According to DFT-HSE06, NpS₂Cl₂ (space group C2/m, #12) has a theoretical band-gap energy of 1.94 eV.
At the GW (G₀W₀@r2SCAN) level, PtP2O6 (space group Pmna) shows a theoretical band-gap energy of 5.64 eV.